Calculations on the gas-phase abstraction Ni(Me-amd)2 + H → Ni(CH3NC(CH3)NCH2)(Me-amd) + H2 (Me-amd: N,N'-dimethylacetamidinate) with ωB97X-D3(BJ) (remark: spin-contaminated) yield a Hirshfeld charge on the Ni in the first product of 0.20 e.